Task: estimate the r²SCAN result for V_O + 2 N (replacing 2 O beside the vacancy) near the a-InGaZnO4/a-SiO2 interface (model no. 2) (3.2 Å from interface 1 on the amorphous InGaZnO4 side) (remark: one site in one model; one charge is only metastable; involves a charge at which two N have bonded as N2 or its anion; the defect moves or rebonds away from this site; a nearby site is lower; a lower state of another sort isn't counted; includes a wider rearrangement of the stack; an unsure charge correction; the same calculation in HSE06 missed its lab check).
Answer: (+6/+5) charge transition level above the VBM of amorphous InGaZnO4 3.12 eV

Task: estimate the TASK result for an O vacancy with added N near the interface of amorphous Al2O3 on amorphous InGaZnO4 (0.7 Å into the amorphous InGaZnO4 from interface 2) (remark: one site in one model; the glass itself may hold the carrier; the passivant doesn't stay bonded at the defect; includes a wider rearrangement of the stack; an unsure charge correction; its depth differs with its charge; the same calculation in HSE06 missed its lab check).
Answer: (+5/+1) charge transition level above the VBM of amorphous InGaZnO4 0.80 eV

Task: estimate the HISS result for O_i point defect near the interface of a-HfO2 on a-InGaZnO4 (1.1 Å into the amorphous HfO2 from interface 2, bonded to 1 Hf + 1 O + 1 Zn at charge +2, bonded to 3 Hf at charge -2) (remark: one site in one model; a metastable level in HSE06; its depth differs with its charge; the same calculation in HSE06 missed its lab check).
Answer: (+2/+1) charge transition level above the VBM of amorphous InGaZnO4 1.98 eV and (+1/0) charge transition level above the VBM of amorphous InGaZnO4 1.31 eV